Calculated properties

Na5Cl3I2 (space group C2/m), (100) surface, 6.1 Å film by GGA-PBE -> computed minimum direct energy gap 3.152 eV